Computed values

La9Sb5O5 (space group P4/n); r2SCAN+rVV10; number of electrons in occupied 5p states per Sb atom 3.8; occupied Sb 5p band center relative to the Fermi level -2.43 eV; number of electrons in occupied 2p states per O atom 4.7; occupied O 2p band center relative to the Fermi level -5.31 eV
rhombohedral Nb3Sb(PO4)6 (space group R3); DFT (r2SCAN); number of electrons in occupied 3p states per P atom 1.0; occupied P 3p band center relative to the valence band maximum -6.53 eV; number of electrons in occupied 2p states per O atom 5.0; occupied O 2p band center relative to the valence band maximum -4.33 eV
cubic YbCu3Fe4O12 (space group Im-3); r2SCAN+U; number of electrons in occupied 5d states per Yb atom 1.0; occupied Yb 5d band center relative to the Fermi level -3.55 eV; number of electrons in occupied 4f states per Yb atom 13.1; occupied Yb 4f band center relative to the Fermi level -1.88 eV; number of electrons in occupied 3d states per Cu atom 9.1; occupied Cu 3d band center relative to the Fermi level -3.99 eV
Sr5Zn2Sn5 (space group C2/m); DFT (r2SCAN); number of electrons in occupied 3d states per Zn atom 10; occupied Zn 3d band center relative to the Fermi level -7.42 eV; number of electrons in occupied 5s states per Sn atom 1.7; occupied Sn 5s band center relative to the Fermi level -6.89 eV; number of electrons in occupied 5p states per Sn atom 3.7; occupied Sn 5p band center relative to the Fermi level -1.47 eV
tetragonal calcium manganese germanium garnet (Ca3Mn2Ge3O12) (space group I41/a); r2SCAN+U; number of electrons in occupied 3d states per Mn atom 4.9; occupied Mn 3d band center relative to the valence band maximum -3.76 eV; number of electrons in occupied 4s states per Ge atom 0.5; occupied Ge 4s band center relative to the valence band maximum -8.01 eV; number of electrons in occupied 4p states per Ge atom 1.0; occupied Ge 4p band center relative to the valence band maximum -5.00 eV
Gd3Os2O10 (space group P-1); DFT (r2SCAN); number of electrons in occupied 5d states per Gd atom 1.1; occupied Gd 5d band center relative to the Fermi level -4.23 eV; number of electrons in occupied 4f states per Gd atom 7.1; occupied Gd 4f band center relative to the Fermi level -3.89 eV; number of electrons in occupied 5d states per Os atom 5.2; occupied Os 5d band center relative to the Fermi level -5.58 eV
monoclinic CsBaSbSe4 (space group P21/m); r2SCAN+rVV10; number of electrons in occupied 5p states per Sb atom 2.7; number of electrons in occupied 4p states per Se atom 4.8; occupied Se 4p band center relative to the valence band maximum -1.51 eV
Y8CuIn3 (space group P63mc); DFT (r2SCAN); number of electrons in occupied 4d states per Y atom 2.0; occupied Y 4d band center relative to the Fermi level -1.56 eV; number of electrons in occupied 3d states per Cu atom 9.6; occupied Cu 3d band center relative to the Fermi level -3.39 eV; number of electrons in occupied 5s states per In atom 1.2; occupied In 5s band center relative to the Fermi level -5.89 eV
orthorhombic PtInS (space group Pmn21); DFT (r2SCAN); number of electrons in occupied 5d states per Pt atom 8.8; occupied Pt 5d band center relative to the Fermi level -3.76 eV; number of electrons in occupied 5s states per In atom 1.2; occupied In 5s band center relative to the Fermi level -5.76 eV; number of electrons in occupied 5p states per In atom 1.7; number of electrons in occupied 3p states per S atom 4.5
rhombohedral CaPbLa2O6 (space group R3); DFT (r2SCAN); number of electrons in occupied 6s states per Pb atom 0.9; occupied Pb 6s band center relative to the valence band maximum -6.41 eV; number of electrons in occupied 6p states per Pb atom 0.9; occupied Pb 6p band center relative to the valence band maximum -2.88 eV; number of electrons in occupied 5d states per La atom 1.2; occupied La 5d band center relative to the valence band maximum -1.82 eV
Sm-type yttrium (space group R-3m); DFT (r2SCAN); number of electrons in occupied 4d states per Y atom 2.0; occupied Y 4d band center relative to the Fermi level -0.98 eV
monoclinic In2ThCl6 (space group P21/c); r2SCAN+rVV10; number of electrons in occupied 5s states per In atom 1.9; occupied In 5s band center relative to the valence band maximum -1.71 eV; number of electrons in occupied 5p states per In atom 0.7; number of electrons in occupied 6d states per Th atom 2.0; number of electrons in occupied 5f states per Th atom 0.6; occupied Th 5f band center relative to the valence band maximum -2.17 eV